## Zn0.53Sn0.34W0.13Ox glass
r2SCAN+rVV10 results
remark: a learned potential made the glass
volumetric mass density: 6.29 g/cm³

## amorphous Si92B8 oxynitride with 91% N
r2SCAN+rVV10 results
remark: a learned potential made the glass
mass per unit volume: 2.940 g/cm³
elastic modulus (E): 231.495 GPa
mean cation coordination number: 3.942
average nearest-neighbor bond length: 1.719 Å
formation energy per atom: -1.167 eV atom⁻¹